La3CoIn3Sn2 (P-62m)
functional: r2SCAN
ρ × λ (worst axis): 48.7 ×10⁻¹⁶ Ω m²

Na2WO2F4 (Pbcn)
functional: r2SCAN
W-site V_zz: 31.2 ×10²¹ V/m²
W quadrupolar asymmetry parameter η_Q: 0.77
O-site V_zz: 5.22 ×10²¹ V/m²
O quadrupolar asymmetry parameter η_Q: 0.17
O NQCC (absolute value): 3.23 MHz
frequency of the uppermost O NQR line: 0.963 MHz

trigonal CaAgAlF6 (P-31c, No. 163)
functional: r2SCAN
ab-plane effective electron mass: 0.59 m₀
conduction-band effective mass along c: 0.67 m₀

BaNiTeO6 (P312)
functional: r2SCAN+U
B/G: 2.22
speed of sound (longitudinal): 5.60 km/s
transverse speed of sound: 2.97 km/s
Debye velocity: 3.32 km/s
Debye temp.: 407 K
minimum lattice thermal conductivity: 1.1 W/(m·K)

BaRhSi2 (Cmcm)
functional: r2SCAN
reflectivity (450 nm): 37 %
reflectivity (550 nm): 36 %
reflectivity (633 nm): 43 %
reflectivity (650 nm): 45 %

Mo2MnB2 (P4/mbm)
functional: r2SCAN
mean atoms-in-molecules (AIM) charge on Mo: 0.69 e
mean atoms-in-molecules (AIM) charge on Mn: 0.46 e
mean atoms-in-molecules (AIM) charge on B: -0.92 e

hexagonal Tm2Ni12P7 (P-6, No. 174)
functional: r2SCAN
PDOS(E_F) of thulium 5d orbitals per eV per atom of Tm: 0.39
PDOS(E_F) of nickel 3d orbitals per eV per atom of Ni: 0.55
PDOS(E_F) of phosphorus 3p orbitals per eV per atom of P: 0.28

Cs2CaCdP2 (P-4m2)
functional: r2SCAN+rVV10
ab-plane effective electron mass: 0.21 m₀
conduction-band effective mass along c: 0.56 m₀

Y2Pt2Sn (Cmmm)
functional: r2SCAN
mean Y Bader volume: 15.4 Å^3
mean Pt Bader volume: 25.0 Å^3
mean Sn Bader volume: 31.9 Å^3

trigonal Tl2GeAs2S6 (P-3, No. 147)
functional: r2SCAN+rVV10 shifted to the HSE06 gap
static refractive index n(0): 2.96
electronic contribution to the dielectric constant: 8.75
refractive index at a wavelength of 589 nm: 3.37
zero-frequency electronic birefringence Δn(0): 0.268
birefringence at 589 nm: 0.493
direct optical absorption onset E_onset at 1 μm⁻¹: 1.49 eV

trigonal Pt2SnSe3 (P-3m1, No. 164)
functional: HSE06
computed band-gap energy (incl. SOC): 0.00 eV

tetragonal Fe2GaAl (I4/mmm, No. 139)
functional: r2SCAN
volume-normalised absorption cross-section of a small spherical particle in water over 400–700 nm: 14 μm²/μm³
volume-normalised absorption cross-section of a small spherical particle in water over 700–1350 nm: 6.7 μm²/μm³